compound, space group, case, theory, remark, result
monoclinic hafnium dioxide, No. 14, "O(i)–H(i) complex, net magnetization 1 μB (q = 0), 0 μB (q = -1)", r2SCAN, one charge is never the lowest (negative U), mass-weighted displacement ΔQ between the charge states (0/-1) 3.42 amu^½ Å; largest displacement of an atom between the charge states (0/-1) 0.19 Å
hexagonal lanthanum(III) oxide, No. 164, "Cu(La) center, net magnetization 2 μB (q = +2), 1 μB (q = +1)", r2SCAN, it has rearranged away from the named sites; the same atoms are lower as another defect; one charge would lose its carrier to a band, mass-weighted displacement ΔQ between the charge states (+2/+1) 2.26 amu^½ Å; largest displacement of an atom between the charge states (+2/+1) 0.10 Å
alpha-aluminium oxide, No. 167, "Si(Al) center, net magnetization 0 μB (q = -1), 1 μB (q = -2)", DD-r2SCAN, it has rearranged away from the named sites, mass-weighted displacement ΔQ between the charge states (-1/-2) 3.60 amu^½ Å; largest displacement of an atom between the charge states (-1/-2) 0.41 Å
In on Si's site near the interface of amorphous SiO2 on amorphous InGaZnO4, -, "2.1 Å into the amorphous SiO2 from interface 1, at a site bonded to 4 O", HSE06, one site in one model; a metastable level; includes a wider rearrangement of the stack; involves a charge at which the stack's own anions bond to each other; not converged with the cell's size; its depth differs with its charge; this method missed its lab check; includes rebonding, mass-weighted displacement ΔQ between the charge states (+1/0) 36.4 amu^½ Å
interstitial H near the interface of Si3N4 on Si(111), -, "0.3 Å into the Si from interface 1, bonded to 1 N at charge +1, bonded to 1 Si at charge -1", HSE06, one site in one model; one charge is only metastable; its depth differs with its charge; this method missed its lab check; includes rebonding, mass-weighted displacement ΔQ between the charge states (+1/-1) 9.7 amu^½ Å
3C-carborundum, No. 216, "B(C) center, net magnetization 1 μB (q = 0), 0 μB (q = -1)", HSE06, -, mass-weighted displacement ΔQ between the charge states (0/-1) 0.76 amu^½ Å; largest displacement of an atom between the charge states (0/-1) 0.07 Å
In on Hf's site near the interface of amorphous HfO2 on amorphous InGaZn4O7, -, "1.1 Å into the amorphous HfO2 from interface 2, at a site bonded to 6 O", HSE06, one site in one model; involves a charge at which the stack's own anions bond to each other; not converged with the cell's size; this method missed its lab check; includes rebonding, mass-weighted displacement ΔQ between the charge states (+1/-1) 21.7 amu^½ Å
"As-on-Al substitution close to the Al2O3/In0.5Ga0.5As(001) interface, In0.5Ga0.5As cation-terminated", -, "3.2 Å into the amorphous Al2O3 from interface 1, the upper cation-terminated (001) face of In0.5Ga0.5As against Al2O3, at a site bonded to 4 O", HSE06, one site in one model; one charge is only metastable; not converged with the cell's size; this method missed its lab check; includes rebonding, mass-weighted displacement ΔQ between the charge states (+2/0) 11.9 amu^½ Å
bixbyite In2O3, Ia-3, "Te on O's site, net spin 1 μB at charge +5 and 0 μB at charge +4", DD-r2SCAN, one charge is never the lowest (negative U); it has rearranged away from the named sites; an unsure charge correction, mass-weighted displacement ΔQ between the charge states (+5/+4) 2.86 amu^½ Å; largest displacement of an atom between the charge states (+5/+4) 0.20 Å
2H-aluminium nitride, -, "V(Al)–C(N) complex, total spin moment of 0 μB in the -2 charge state and 1 μB in the -3 charge state, with a metastable structure in the -2 charge state", DD-r2SCAN, a lower electronic state was found; the pair isn't bound at some charges, mass-weighted displacement ΔQ between the charge states (-2/-3) 1.34 amu^½ Å; largest displacement of an atom between the charge states (-2/-3) 0.14 Å
zinc blende ZnSe, No. 216, "Cr(Zn) center, net magnetization 3 μB (q = +1), 4 μB (q = 0)", HSE06, -, mass-weighted displacement ΔQ between the charge states (+1/0) 3.37 amu^½ Å; largest displacement of an atom between the charge states (+1/0) 0.18 Å
wurtzite zinc(II) oxide, -, "H(i)–N(O) complex, net magnetization 1 μB (q = +3), 0 μB (q = +2)", DD-r2SCAN, one charge is never the lowest (negative U); the pair isn't bound at some charges, mass-weighted displacement ΔQ between the charge states (+3/+2) 3.15 amu^½ Å; largest displacement of an atom between the charge states (+3/+2) 0.20 Å